Crystal, Case, Method, Enthalpy of formation [eV/atom]
MoHfSe₂Te₂, ultrathin sheet, PBEsol, -0.6